Simulation summary

Crystal & Symmetry & Theory & Result \\
\hline
Co2Cu5Ni5 & C2/m & optPBE-vdW & density of states within about 0.4 eV of the Fermi level 1.102 states/eV per atom; spin polarisation near the Fermi level -53.58 %; largest spin moment on one atom 1.682 μB \\
SnC2N2Te2 & P-1, no. 2 & DD-r2SCANH & calculated smallest direct gap 2.675 eV \\